HgCd3O4 in Pmmm, ε_[010] = +1.5%, uniaxial; r2SCAN; energy relative to the unstrained cell 0.852 meV/atom; uniaxial stress, positive in tension 1.449 GPa
H4SnP2F2 in C2/m, -1% biaxial strain in the (001) plane; rVV10; energy relative to the unstrained cell 0.572 meV/atom; mean in-plane stress, positive in tension -0.644 GPa
SnGe in Pmma, at 2 GPa; r2SCAN; volume 28 Å³/atom
MgZn4Se3Te2 in R3m, under biaxial strain of -2% in the (0001) plane; PET-OMat-S (machine-learned potential); volume 26 Å³/atom
Au4Al2Sn3BiSb2 in I-42m; MACE-MPA-0 (machine-learned potential); elastic constant C44 2.56 GPa; Poisson's ratio (Hill average) 0.446
Ca3Ag2Si in P4/mmm; PBEsol; lowest optical phonon at the zone centre (negative if imaginary) 67.45 cm⁻¹
VFeSb in P63/mmc, ε_[1-100] = +1.5%, uniaxial; PBEsol+SOC; density of states within about 0.2 eV of the Fermi level 1.395 states/eV per atom; largest orbital moment on one atom, in size 0.011 μB
1T-HfS2 in P-3m1, +1.2% uniaxial strain along [1-100]; HSE06+D3(BJ); calculated smallest direct gap 2.762 eV